formula  case  functional  remark  result
a-Ga-Zn-O (cation ratio Ga:Zn = 1:1)  Ga atom (bonded to 5 O at 1.95 to 2.02 Å), defect-free, quenched sample 5  r2SCAN with semicore states  such values missed their lab check; a learned potential made the glass  ⁷¹Ga C_Q 18.4 MHz
a-InGaZnO (In:Ga:Zn = 1:4:1)  Ga atom (bonded to 4 O; 3.83 Å from the defect) at an O vacancy holding two H (charge 0; as two H on metals; the missing O was bonded to 3 Ga and 1 Zn; nearest metals Ga at 1.7 Å, Ga at 2.0 Å, Ga at 2.4 Å, Zn at 2.7 Å and Ga at 3.5 Å)  r2SCAN meta-GGA  such values missed their lab check; a learned potential made the glass  ⁷¹Ga C_Q 14.2 MHz; asymmetry parameter of the nuclear quadrupole interaction 0.27
a-In-Ga-O (cation ratio In:Ga = 1:5)  Ga atom (bonded to 4 O; 3.07 Å from the defect) at an O vacancy holding one H (charge +1; as H on metal; the missing O was bonded to 3 Ga; nearest metals Ga at 1.9 Å, Ga at 2.1 Å, Ga at 2.4 Å, Ga at 3.4 Å and Ga at 3.6 Å)  LAK on r2SCAN geometries  such values missed their lab check; a learned potential made the glass; includes a lasting rearrangement of the glass; the sign means little, as η is near 1  ⁷¹Ga C_Q 11.3 MHz
a-Ga-Zn-O (cation ratio Ga:Zn = 5:1)  Ga atom (bonded to 4 O; 3.69 Å from the defect) at interstitial H (charge -1; as a hydroxyl; nearest metals Ga at 2.5 Å, Ga at 2.8 Å, Ga at 2.8 Å, Ga at 2.8 Å and Zn at 3.2 Å)  LAK on r2SCAN geometries  such values missed their lab check; a learned potential made the glass; metals trap two of the electrons  ⁷¹Ga C_Q 26.7 MHz
amorphous Ga2O3  Ga atom (bonded to 4 O at 1.85 to 1.90 Å), defect-free, quenched sample 8  LAK on r2SCAN geometries  such values missed their lab check; a learned potential made the glass  ⁷¹Ga C_Q -10.5 MHz
a-Ga-Zn-O (cation ratio Ga:Zn = 2:1)  Ga atom (bonded to 4 O; 3.59 Å from the defect) at an O vacancy (charge 0; the missing O was bonded to 2 Ga and 1 Zn; nearest metals Ga at 1.5 Å, Ga at 1.6 Å, Zn at 3.3 Å, Ga at 3.3 Å and Ga at 3.5 Å)  r2SCAN meta-GGA  such values missed their lab check; a learned potential made the glass  ⁷¹Ga C_Q -15.3 MHz; asymmetry parameter of the nuclear quadrupole interaction 0.53